Simulation summary

compound	space group	system	theory	remark	result
S3SeTiW	P3m1	-	rev-vdW-DF2	-	lattice parameter along the a axis 3.315 Å; lattice parameter c 11.95 Å; ρ 5.942 g/cm³; mean nearest-neighbour (NN) spacing 2.443 Å
O7P2Zn2	C2/m	at the lattice parameters of Zn2As2O7	HSE06@PBE	-	calculated Eg (direct) 4.980 eV
In2O4SnZn	P-3m1	-	MACE-MPA-0 (machine-learned potential)	doubtful: it relaxed to a cell whose proportions differ from the given one's by over 8%	compression modulus 36 GPa
GaInNSb	P3m1	-	SevenNet-0 (machine-learned potential)	doubtful: it relaxed to a cell whose proportions differ from the given one's by over 8%	mean atomic volume 22.4 Å³/atom